Relaxed structures from a DFT study of In on Ga's site at the perfect basal screw dislocation in GaN (P63mc)

They can include metastable forms and reference structures, such as a clean host or a free molecule. Learned potentials proposed many of the starting structures, and made any amorphous part.

The defect in the dipole's cell (Ga287InN288), relaxed in r2SCAN:
576
Lattice="16.6421 -15.5336 1.5917 16.5744 15.5336 -1.592 0 0 12.7345" pbc="T T T"
N 23.26 7.472 -0.674
Ga 10.365 8.082 -0.625
N 12.206 7.449 -0.473
Ga 21.424 8.104 -0.511
N 21.432 10.053 -0.493
Ga 12.209 10.668 -0.487
N 21.427 4.875 -0.396
Ga 12.219 5.499 -0.415
N 17.737 7.458 -0.405
Ga 15.897 8.091 -0.397
N 15.9 10.041 -0.401
Ga 17.738 10.681 -0.396
N 15.904 4.864 -0.311
Ga 17.739 5.508 -0.32
N 17.735 12.631 -0.322
Ga 15.896 13.265 -0.298
N 12.203 2.262 -0.182
Ga 21.354 2.924 -0.193
N 17.721 2.274 -0.129
Ga 15.89 2.915 -0.142
N 15.926 -0.318 0.14
Ga 17.754 0.327 0.118
N 21.424 -0.343 0.219
Ga 12.239 0.317 0.182
N 3.862 2.275 0.207
Ga 29.761 2.912 0.19
N 17.767 -2.905 0.326
Ga 15.929 -2.268 0.301
Ga 23.235 0.31 0.325
N 25.977 2.259 0.292
N 12.246 -2.916 0.389
Ga 21.451 -2.285 0.425
N 10.429 -0.323 0.378
Ga 10.413 -2.267 0.532
N 23.295 -2.893 0.632
Ga 7.61 2.903 0.561
N 7.613 4.852 0.611
Ga 26.05 5.487 0.616
N 10.406 -5.493 0.653
Ga 23.308 -4.849 0.657
N 27.012 -5.5 0.941
Ga 6.7 -4.846 0.939
Ga 24.203 8.096 0.89
N 6.69 -2.891 0.965
N 24.218 4.85 0.991
Ga 9.443 5.489 0.965
N 9.43 7.442 0.952
Ga 27.017 -2.268 1.061
Ga 24.187 2.898 1.133
N 20.497 7.464 1.096
Ga 13.134 8.086 1.125
N 13.137 10.035 1.11
Ga 20.503 10.684 1.116
N 28.851 -2.918 1.203
Ga 4.854 -2.27 1.175
N 27.031 -0.32 1.214
N 9.392 2.248 1.244
N 13.146 4.859 1.2
Ga 20.496 5.516 1.196
N 14.974 7.453 1.195
Ga 18.658 8.097 1.181
N 18.663 10.047 1.188
Ga 14.975 10.675 1.192
Ga 6.645 0.35 1.317
N 18.659 4.872 1.28
Ga 14.98 5.503 1.267
N 14.974 12.625 1.277
Ga 18.658 13.268 1.277
N 4.839 -0.319 1.39
Ga 28.846 0.316 1.406
N 20.435 2.269 1.426
Ga 13.133 2.912 1.4
N 32.538 -0.319 1.454
Ga 1.15 0.328 1.479
N 14.965 2.27 1.465
Ga 18.624 2.922 1.452
N 15.014 -13.265 1.721
Ga 18.682 -12.612 1.749
N 18.674 -0.321 1.739
Ga 14.998 0.322 1.714
N 13.174 -0.323 1.79
Ga 20.497 0.331 1.761
N 28.807 2.263 1.759
Ga 4.796 2.926 1.838
N 18.699 -10.662 1.909
Ga 15.02 -10.03 1.916
N 15.008 -2.909 1.908
Ga 18.687 -2.27 1.913
Ga 26.98 2.911 1.911
N 13.185 -10.674 1.979
Ga 20.536 -10.022 1.997
N 15.011 -8.08 1.99
Ga 18.695 -7.44 2.007
N 18.696 -5.491 2
Ga 15.01 -4.858 1.993
N 20.524 -2.909 2.02
Ga 13.17 -2.272 1.955
N 24.285 -0.318 2.039
Ga 9.445 0.319 1.961
N 6.591 2.242 2.024
N 20.534 -8.073 2.095
Ga 13.171 -7.446 2.057
N 13.172 -5.498 2.073
Ga 20.536 -4.859 2.076
N 9.463 -8.092 2.227
N 9.463 -2.903 2.165
Ga 24.245 -2.262 2.239
N 26.997 4.851 2.166
Ga 6.664 5.489 2.192
Ga 24.236 -7.449 2.302
N 24.242 -5.494 2.271
Ga 9.473 -4.852 2.258
N 7.636 -5.485 2.511
Ga 26.08 -4.858 2.52
Ga 7.64 -2.255 2.546
N 23.267 7.447 2.501
N 26.07 -2.907 2.612
N 10.388 4.85 2.597
Ga 23.268 5.495 2.595
Ga 10.365 8.082 2.558
N 12.206 7.45 2.71
Ga 21.43 8.095 2.671
N 21.435 10.047 2.69
Ga 12.21 10.669 2.696
N 3.922 -2.899 2.767
Ga 29.778 -2.272 2.82
N 7.687 -0.311 2.758
Ga 26.05 0.32 2.817
N 23.187 2.24 2.812
Ga 10.377 2.907 2.834
N 21.427 4.876 2.784
Ga 12.219 5.5 2.768
N 17.735 7.459 2.779
Ga 15.896 8.092 2.787
N 15.899 10.042 2.782
Ga 17.738 10.681 2.788
N 15.901 4.865 2.873
Ga 17.737 5.51 2.865
N 17.735 12.631 2.861
Ga 15.896 13.266 2.884
N 2.079 -0.315 3.045
N 29.783 -0.322 2.982
Ga 3.903 0.339 3.03
N 12.202 2.262 3.002
Ga 15.882 2.916 3.046
Ga 21.389 2.923 2.963
Ga 31.609 0.322 3.061
N 17.709 2.273 3.063
N 17.762 -13.26 3.319
Ga 15.933 -12.618 3.327
N 15.922 -0.319 3.325
Ga 17.749 0.327 3.305
N 21.441 -0.323 3.399
Ga 12.239 0.317 3.366
N 3.863 2.275 3.39
Ga 29.742 2.913 3.363
N 15.941 -10.669 3.494
Ga 17.776 -10.025 3.507
N 17.765 -2.905 3.512
Ga 15.927 -2.269 3.485
Ga 23.25 0.344 3.489
N 25.995 2.253 3.503
N 21.464 -10.657 3.59
Ga 12.254 -10.033 3.593
N 17.772 -8.076 3.592
Ga 15.932 -7.442 3.582
N 15.933 -5.493 3.586
Ga 17.772 -4.855 3.583
N 12.245 -2.918 3.573
Ga 21.459 -2.274 3.609
N 10.429 -0.323 3.562
N 12.241 -8.083 3.655
Ga 21.466 -7.444 3.702
N 21.469 -5.492 3.683
Ga 12.244 -4.865 3.67
Ga 10.413 -2.267 3.716
Ga 7.61 2.903 3.744
Ga 10.399 -7.451 3.806
N 10.404 -5.499 3.834
Ga 23.308 -4.851 3.842
N 23.296 -2.897 3.819
N 7.613 4.852 3.794
Ga 26.052 5.492 3.804
N 23.303 -8.091 3.872
N 27.012 -5.5 4.124
Ga 6.7 -4.844 4.124
N 6.69 -2.89 4.149
Ga 9.444 5.489 4.149
N 9.431 7.441 4.135
Ga 24.202 8.088 4.07
Ga 27.02 -2.268 4.244
N 24.224 4.857 4.173
Ga 24.214 2.906 4.256
N 20.499 7.462 4.278
Ga 13.134 8.086 4.309
N 13.138 10.034 4.293
Ga 20.504 10.681 4.299
N 28.853 -2.918 4.385
Ga 4.854 -2.269 4.359
N 27.037 -0.323 4.395
N 9.392 2.248 4.428
N 13.145 4.859 4.384
Ga 20.499 5.514 4.378
N 14.974 7.454 4.378
Ga 18.66 8.096 4.364
N 18.663 10.046 4.371
Ga 14.975 10.675 4.375
Ga 6.645 0.351 4.501
N 18.662 4.872 4.462
Ga 14.979 5.504 4.451
N 14.976 12.624 4.46
Ga 18.658 13.268 4.461
N 4.838 -0.318 4.574
N 32.539 -0.318 4.634
Ga 28.85 0.317 4.589
N 20.459 2.273 4.589
Ga 13.13 2.912 4.585
Ga 18.638 2.921 4.628
Ga 1.151 0.328 4.661
N 14.96 2.27 4.651
N 15.002 -13.263 4.899
Ga 18.684 -12.612 4.932
N 18.681 -0.317 4.921
Ga 14.995 0.321 4.899
Ga 20.505 0.337 4.941
N 28.816 2.263 4.944
N 13.172 -0.324 4.973
Ga 4.796 2.926 5.022
N 18.7 -10.662 5.092
Ga 15.017 -10.03 5.098
N 15.006 -2.91 5.092
Ga 13.169 -2.272 5.139
Ga 18.69 -2.268 5.095
Ga 9.445 0.32 5.145
Ga 26.99 2.91 5.101
N 13.182 -10.674 5.16
Ga 20.536 -10.022 5.181
N 15.009 -8.08 5.173
Ga 13.169 -7.446 5.24
Ga 18.696 -7.439 5.191
N 18.697 -5.489 5.183
Ga 15.009 -4.858 5.176
N 20.528 -2.903 5.201
N 24.293 -0.313 5.213
N 6.591 2.242 5.208
N 20.535 -8.074 5.279
N 13.171 -5.498 5.256
Ga 20.538 -4.856 5.258
N 9.463 -2.905 5.348
N 9.464 -8.089 5.412
Ga 9.472 -4.856 5.439
Ga 24.247 -2.258 5.42
N 27 4.853 5.352
Ga 6.664 5.488 5.376
Ga 24.236 -7.451 5.486
N 24.243 -5.496 5.454
N 7.634 -5.491 5.692
Ga 26.08 -4.859 5.703
Ga 7.64 -2.255 5.73
N 23.268 7.447 5.682
Ga 10.366 8.081 5.741
N 26.071 -2.908 5.794
N 10.388 4.85 5.782
Ga 23.272 5.493 5.775
N 7.687 -0.311 5.941
N 23.199 2.246 5.945
N 12.206 7.449 5.894
Ga 21.431 8.093 5.855
N 21.435 10.046 5.874
Ga 12.212 10.666 5.879
N 3.921 -2.9 5.95
Ga 29.781 -2.273 6.003
Ga 26.057 0.32 5.998
Ga 10.376 2.907 6.018
N 21.429 4.878 5.967
Ga 12.219 5.499 5.952
Ga 17.738 5.51 6.047
N 17.736 7.459 5.962
Ga 15.896 8.092 5.97
N 15.9 10.041 5.966
Ga 17.738 10.681 5.971
N 17.735 12.631 6.044
Ga 21.4 2.926 6.135
N 15.902 4.865 6.056
Ga 15.896 13.265 6.068
N 2.078 -0.315 6.229
N 29.791 -0.324 6.162
Ga 3.902 0.34 6.214
Ga 31.614 0.322 6.243
N 12.202 2.262 6.187
N 17.714 2.274 6.238
Ga 15.885 2.915 6.226
N 17.761 -13.259 6.5
Ga 15.931 -12.618 6.504
N 15.923 -0.319 6.507
Ga 12.239 0.317 6.55
Ga 17.751 0.328 6.486
Ga 29.759 2.915 6.54
N 21.448 -0.32 6.58
N 3.862 2.275 6.573
N 15.941 -10.668 6.675
Ga 17.776 -10.025 6.689
N 17.766 -2.904 6.694
Ga 15.928 -2.268 6.668
N 10.428 -0.323 6.745
Ga 23.255 0.355 6.658
N 26.007 2.251 6.687
N 21.464 -10.657 6.774
Ga 12.256 -10.031 6.777
N 12.241 -8.081 6.838
N 17.772 -8.076 6.775
Ga 15.932 -7.442 6.764
N 15.934 -5.492 6.769
Ga 17.772 -4.854 6.766
N 12.245 -2.917 6.757
Ga 21.462 -2.272 6.791
Ga 21.466 -7.444 6.885
N 21.469 -5.492 6.865
Ga 12.244 -4.864 6.854
Ga 10.412 -2.267 6.899
Ga 7.609 2.903 6.928
Ga 10.4 -7.448 6.99
N 10.405 -5.497 7.018
Ga 23.308 -4.853 7.023
N 23.298 -2.899 6.999
N 7.613 4.852 6.978
Ga 26.053 5.495 6.988
N 23.303 -8.092 7.056
Ga 24.203 8.095 7.249
N 27.014 -5.502 7.306
Ga 6.7 -4.845 7.306
N 6.69 -2.891 7.332
Ga 9.443 5.489 7.333
N 9.431 7.442 7.32
Ga 27.026 -2.274 7.425
Ga 24.222 2.902 7.41
N 24.225 4.855 7.355
Ga 4.854 -2.269 7.542
N 20.498 7.462 7.461
Ga 13.134 8.085 7.493
Ga 18.66 8.096 7.547
N 13.138 10.033 7.477
Ga 20.503 10.682 7.481
N 28.858 -2.921 7.568
N 27.054 -0.331 7.57
N 9.392 2.248 7.612
N 13.146 4.859 7.568
N 18.661 4.874 7.645
Ga 14.981 5.503 7.635
Ga 20.499 5.513 7.56
N 14.975 7.453 7.562
N 18.663 10.046 7.554
Ga 14.976 10.674 7.559
N 14.976 12.624 7.644
Ga 18.658 13.268 7.644
Ga 6.645 0.351 7.685
N 4.838 -0.318 7.757
N 32.539 -0.318 7.819
Ga 1.15 0.328 7.846
Ga 28.862 0.317 7.768
N 14.965 2.27 7.834
N 20.451 2.274 7.757
Ga 13.133 2.912 7.769
Ga 18.636 2.923 7.805
N 15.014 -13.263 8.08
Ga 18.682 -12.612 8.115
N 18.68 -0.318 8.101
Ga 14.998 0.322 8.082
Ga 20.503 0.34 8.118
N 28.844 2.263 8.117
N 13.174 -0.323 8.157
Ga 4.795 2.926 8.205
N 13.186 -10.671 8.342
N 18.699 -10.662 8.275
Ga 15.02 -10.029 8.281
N 15.007 -2.909 8.275
Ga 13.17 -2.271 8.322
Ga 18.69 -2.268 8.277
Ga 9.445 0.319 8.329
Ga 27.022 2.91 8.266
Ga 20.536 -10.022 8.364
N 15.011 -8.079 8.356
Ga 13.171 -7.445 8.422
Ga 18.695 -7.44 8.374
N 13.172 -5.497 8.44
N 18.697 -5.49 8.367
Ga 15.01 -4.858 8.36
Ga 20.537 -4.858 8.439
N 20.528 -2.907 8.38
N 24.319 -0.333 8.384
N 6.59 2.242 8.392
N 20.534 -8.074 8.462
N 9.463 -2.902 8.532
N 27.005 4.856 8.532
N 9.465 -8.085 8.596
N 24.243 -5.495 8.638
Ga 9.473 -4.852 8.622
Ga 24.256 -2.271 8.598
Ga 6.664 5.488 8.559
Ga 24.236 -7.45 8.669
N 7.636 -5.486 8.874
Ga 26.083 -4.863 8.886
Ga 7.64 -2.255 8.913
Ga 23.269 5.511 8.95
N 23.265 7.464 8.858
Ga 10.365 8.081 8.926
N 26.079 -2.915 8.977
N 23.165 2.19 9.049
N 10.388 4.85 8.965
Ga 21.428 8.099 9.037
N 3.921 -2.9 9.133
N 7.687 -0.311 9.125
N 21.432 4.876 9.149
Ga 12.219 5.499 9.136
N 12.206 7.449 9.078
N 17.737 7.458 9.146
N 15.9 10.041 9.15
N 21.433 10.051 9.058
Ga 12.212 10.664 9.064
Ga 29.78 -2.275 9.187
Ga 26.089 0.304 9.171
Ga 10.377 2.907 9.202
N 15.904 4.864 9.24
Ga 17.74 5.509 9.232
Ga 15.897 8.091 9.154
Ga 17.738 10.68 9.155
N 17.735 12.631 9.228
Ga 21.4 2.922 9.301
Ga 15.896 13.265 9.253
N 2.078 -0.315 9.413
N 29.788 -0.326 9.351
Ga 3.902 0.339 9.398
Ga 31.612 0.32 9.429
N 12.203 2.262 9.37
N 17.721 2.274 9.422
Ga 15.89 2.915 9.41
N 17.763 -13.26 9.684
Ga 15.933 -12.619 9.689
N 15.926 -0.318 9.691
Ga 12.239 0.317 9.733
Ga 17.755 0.327 9.669
Ga 29.76 2.91 9.727
N 21.434 -0.332 9.758
Ga 23.24 0.318 9.792
N 26.132 2.202 9.835
N 3.862 2.275 9.757
N 15.941 -10.669 9.859
Ga 17.776 -10.026 9.873
Ga 15.933 -7.442 9.949
Ga 17.772 -4.854 9.95
N 12.246 -2.916 9.94
N 17.767 -2.904 9.877
Ga 15.929 -2.268 9.851
N 10.429 -0.323 9.929
N 21.464 -10.657 9.958
Ga 12.26 -10.03 9.959
N 12.244 -8.079 10.021
N 17.772 -8.076 9.959
N 15.934 -5.492 9.953
N 21.47 -5.492 10.048
Ga 12.246 -4.862 10.037
Ga 21.458 -2.282 9.973
Ga 21.466 -7.444 10.068
Ga 10.413 -2.268 10.083
Ga 7.609 2.903 10.112
N 23.303 -8.092 10.24
Ga 10.405 -7.44 10.17
N 10.406 -5.491 10.2
Ga 23.309 -4.851 10.208
N 23.299 -2.895 10.182
N 7.613 4.852 10.162
Ga 26.066 5.518 10.166
Ga 24.203 8.086 10.435
N 27.013 -5.502 10.493
Ga 6.7 -4.846 10.49
N 6.69 -2.891 10.516
N 24.224 4.98 10.541
Ga 9.443 5.489 10.516
N 9.43 7.441 10.503
Ga 27.024 -2.281 10.615
N 20.501 7.462 10.645
Ga 4.854 -2.269 10.725
In 24.251 2.854 10.746
Ga 20.503 5.511 10.743
N 14.975 7.453 10.746
Ga 13.134 8.085 10.677
Ga 18.661 8.095 10.73
N 13.138 10.033 10.663
N 18.663 10.046 10.738
Ga 14.975 10.674 10.743
Ga 20.502 10.685 10.665
N 28.858 -2.924 10.754
N 27.044 -0.344 10.774
N 9.392 2.248 10.795
N 13.146 4.859 10.751
N 18.665 4.871 10.829
Ga 14.981 5.502 10.818
N 14.975 12.623 10.829
Ga 18.658 13.269 10.828
N 4.838 -0.318 10.941
Ga 6.645 0.35 10.868
N 32.538 -0.319 11.005
Ga 1.15 0.328 11.03
Ga 28.854 0.307 10.959
N 14.966 2.27 11.016
N 20.475 2.273 10.952
Ga 13.134 2.912 10.952
Ga 18.647 2.919 10.99
N 15.015 -13.265 11.267
Ga 18.682 -12.612 11.299
N 13.174 -0.322 11.34
N 18.684 -0.317 11.286
Ga 14.998 0.322 11.265
Ga 20.512 0.333 11.308
N 28.854 2.253 11.319
Ga 4.795 2.926 11.389
N 13.186 -10.675 11.527
N 18.699 -10.662 11.46
Ga 15.02 -10.031 11.465
Ga 20.536 -10.022 11.548
N 15.011 -8.08 11.54
Ga 15.01 -4.858 11.543
N 15.008 -2.909 11.459
Ga 13.17 -2.271 11.506
Ga 18.69 -2.268 11.461
Ga 9.445 0.319 11.512
Ga 27.049 2.902 11.46
N 20.535 -8.073 11.646
Ga 13.171 -7.445 11.607
Ga 18.695 -7.441 11.558
N 13.172 -5.497 11.624
N 18.696 -5.491 11.55
Ga 20.536 -4.861 11.623
N 20.526 -2.911 11.563
N 24.28 -0.3 11.585
N 6.59 2.242 11.575
N 9.463 -2.904 11.716
N 27.005 4.846 11.713
Ga 6.664 5.488 11.743
N 9.476 -8.067 11.777
N 24.241 -5.496 11.822
Ga 9.472 -4.855 11.807
Ga 24.245 -2.253 11.784
Ga 24.235 -7.45 11.853
N 7.635 -5.49 12.06
Ga 26.078 -4.86 12.072
Ga 7.64 -2.255 12.097
N 10.388 4.85 12.149
N 26.066 -2.909 12.164
Ga 23.261 5.527 12.154
N 3.921 -2.898 12.317
N 7.687 -0.311 12.309
Ga 29.779 -2.276 12.373
Ga 26.051 0.312 12.362
Ga 10.377 2.907 12.385
N 29.786 -0.328 12.539
N 23.109 2.189 12.493
N 2.078 -0.315 12.597
Ga 3.902 0.339 12.581
Ga 31.611 0.32 12.614
N 17.762 -13.26 12.87
Ga 15.932 -12.619 12.876
N 15.941 -10.67 13.045
N 21.464 -10.657 13.141
Ga 12.262 -10.031 13.144
Ga 17.776 -10.026 13.057
N 17.772 -8.077 13.143
Ga 15.933 -7.442 13.133
N 15.933 -5.493 13.137
Ga 17.772 -4.855 13.133
N 12.244 -8.082 13.207
N 21.469 -5.491 13.233
Ga 12.246 -4.862 13.222
Ga 21.466 -7.443 13.253
N 23.302 -8.091 13.424
Ga 10.403 -7.443 13.36
